glassy InGaZnO4, O atom (bonded to 2 In and 2 Ga at 1.88 to 2.63 Å), defect-free, quenched sample 7 by r2SCAN (remark: such values missed their lab check; a learned potential made the glass) -> ¹⁷O quadrupole coupling C_Q (eQV_zz/h) -2.95 MHz, quadrupole asymmetry parameter η 0.71